Calculated properties

According to transition-state theory on rev-vdW-DF2//r2SCAN+rVV10 (no better than guessing on published processes), the initial uptake of RuO4 after the inhibitor butylphosphonic acid (100 Pa; a layer with a one-molecule gap in each cell wherever it stays, which leaves SiOCH with none) on bare Cu(111) versus methylated amorphous SiO₂ (a model of SiOCH), with 2.8 Si-CH₃ and 1.4 OH per nm² (precursor partial pressure 10 Pa) (remark: this method missed its lab check on sticking probabilities; first steps on ideal surfaces, not a film's selectivity; one patch of a glass that a learned potential made; the limits are for a further step that takes 1 s or no time; the slab may have a lower form; this approach missed its lab check on selectivity; uptake on Cu(111) is rough; uptake on SiOCH may be too low) has a lower limit of log10 of the uptake rate on Cu(111) over that on SiOCH (350 °C) of 2.1 and a upper limit of log10 of the uptake rate on Cu(111) over that on SiOCH (350 °C) of 4.7.